| formula | case | theory | remark | result |
|---|---|---|---|---|
| amorphous WO3 with 4.1 OH per nm² (a model of tungsten's native oxide) | bis(ethylcyclopentadienyl)ruthenium adsorbed on a full inhibitor layer of butylphosphonic acid (bound by BuPO3H2 + OH* → PC4H10O3* + H2O; 1.4 per nm²), less one molecule per cell,, 1.46 nm² cell | r2SCAN+rVV10 | one patch of a glass that a learned potential made | closest Ru···H contact, Ru of the molecule to H of the surface 2.47 Å; Ru height of the precursor above the pristine layer's top heavy atom -0.8 Å; sum of the Bader net atomic charges over the adsorbed molecule 0.15 e |
| amorphous TiO2 surface with an OH density of 4.1 nm⁻² | (1,3-cyclohexadiene)(p-cymene)ruthenium adsorbed, 1.46 nm² periodic slab model | r2SCAN+rVV10 | one patch of a glass that a learned potential made | closest Ru···H contact, Ru of the molecule to H of the surface 2.53 Å; sum of the Bader net atomic charges over the adsorbed molecule 0.10 e |
| β-Si3N4(0001) with 6.0 OH and 6.0 NH per nm² | bis(ethylcyclopentadienyl)ruthenium adsorbed on a full inhibitor layer of (dimethylamino)trimethylsilane (bound by SiMe3(NMe2) + H* → SiC3H9* + C2H7N; 2.0 per nm²), less one molecule per cell,, 1.50 nm² cell | r2SCAN+rVV10 | the slab has a lower form | closest Ru···H contact, Ru of the molecule to H of the surface 2.66 Å; Ru height of the precursor above the pristine layer's top heavy atom 0.9 Å; sum of the Bader net atomic charges over the adsorbed molecule 0.05 e |